Calculated properties

| compound | case | functional | remark | result |
|---|---|---|---|---|
| Co on Si's site near the interface of pseudomorphic Si0.75Ge0.25 on Si(001) | 2.1 Å into the Si0.75Ge0.25 from interface 1, at a site bonded to 4 Si | r²SCAN | one site in one model; one charge is only metastable | thermodynamic charge-state transition energy (-1/-2) from the valence band top of Si0.75Ge0.25 0.63 eV |
| a-GeSe2 | one Xe atom, at one cell's lowest site, centred 3.58 Å from the nearest atom of the undisturbed glass, closest contact Xe to Se 3.75 Å | r2SCAN+rVV10 | not checked against measurements; a learned potential made the glass | solution energy (relative to the free gas, negative if bound) -0.30 eV; ZPE term in the dissolution energy 0.01 eV |
| SiO2 (amorphous, low density) | reaction Si-O + HCl → Si-Cl + H-O of one molecule with one Si-O bond, at one 1.62 Å bond picked for a low transition state, with the attacked Si bonded to 4 O, and the leaving O to 2 Si at an angle of 123° to the bond, with the molecule beside it, before it reacts | r2SCAN+rVV10 | the glass is a bond-switching model | Bader charge on Si at the site of attack 3.26 e; Bader effective charge of the departing O atom -1.62 e; net Bader charge on the reacting molecule's Cl -0.33 e; atoms-in-molecules (AIM) net charge of the transferred hydrogen 0.33 e |
| bare W(110) | O atom (bonded to C, and to 2 W of the surface) of intact adsorbed CF3COOH, coverage 0.88 per nm² | PBEsol ΔSCF on r2SCAN+rVV10 geometries | not checked against measurements | O 1s binding energy shift relative to O bonded to C in gas-phase CF3COOH (work function of the adsorbate-free surface added) -2.64 eV |
| Ga/V co-doped tetragonal ZrO2 (P42/nmc) with 3.12% Ga and 3.12% V on the cation sites | stress-free, one quasi-random Zr30GaVO64 cell | GGA-PBEsol | not checked against measurements | ⟨ε∞⟩ 5.61 |
| isolated Sn(ads) at step B (triangular microfacet) of Ag(111) | - | transition-state theory on r2SCAN+rVV10 | this method missed its lab check on barriers; the adatom is metastable, as it's lower once it enters or rearranges the surface; the prefactor is assumed, and may be tenfold off; only a scale, as the barrier is under 3 kT | single-path rate of adatom descent at the step via atomic exchange at 25 °C 1.3e+12 s⁻¹; single-path rate of adatom descent at the step via atomic exchange at 100 °C 1.3e+12 s⁻¹; single-path rate of adatom descent at the step via atomic exchange at 250 °C 1.3e+12 s⁻¹; single-path rate of adatom descent at the step via atomic exchange at 400 °C 1.3e+12 s⁻¹ |
| gaseous IrH(PF3)4 | name: hydridotetrakis(trifluorophosphine)iridium | binary-encounter-Bethe (BEB) theory on G0W0 levels//ωB97X-D3(BJ) | not checked against measurements | peak value of the total electron ionisation cross-section Q_ion 29.4 Å²; electron kinetic energy at the ionisation cross-section peak (E_peak) 103 eV |
| amorphous In-Zn oxide (In:Zn = 1:5) | O atom (bonded to 4 Zn; 3.33 Å from the defect) at an O vacancy with one H 2.6 Å away (charge +1; as H on metal; the missing O was bonded to 1 In and 3 Zn; the metals nearest to the vacant site are Zn at 2.4 Å, Zn at 2.6 Å, Zn at 2.7 Å, In at 2.9 Å and Zn at 3.1 Å) | LAK on r2SCAN geometries | such values missed their lab check; a learned potential made the glass; includes a lasting rearrangement of the glass | C_Q (e²qQ/h) of ¹⁷O -2.46 MHz |